La₂O₃ (space group P-3m1, trigonal), A-type, tensile strain applied along [2-1-10], all other stresses kept at zero by r2SCAN (remark: past the first instability in r2SCAN) → La-O bond length (most elongated bond of this type) under a tensile strain of 7.5% 2.894 angstrom, La-O bond length (most elongated bond of this type) under a tensile strain of 10% 2.946 angstrom, La-O bond length (most elongated bond of this type) under a tensile strain of 12.5% 2.996 angstrom, La-O bond length (most elongated bond of this type) under a tensile strain of 15% 3.044 angstrom, La-O bond length (most elongated bond of this type) under a tensile strain of 17.5% 3.089 angstrom, La-O bond length (most elongated bond of this type) under a tensile strain of 20% 3.132 angstrom